Simulation summary

## RbAuCl$_4$ in P2$_1$/c
GGA-PBEsol results
⟨d$_{NN}$⟩ (Rb site, 9-fold coordination): 3.415 Å